With r2SCAN, we obtain for a Cd-on-In substitution (Cd_In) (site 3 of 3) in triclinic In6AlPSb6 (space group P1, triclinic) (1 in 12) a ΔE_sub of 0.68 eV.